When Ga4S4SeTe [C2/m] is calculated with r2SCAN meta-GGA, the reflectivity R(λ = 589 nm) is 53.89 %, the index of refraction at 589 nm is 3.203, the imaginary refractive index (589 nm) is 3.181, the index of refraction at 193 nm is 1.492 and the imaginary refractive index (193 nm) is 2.105.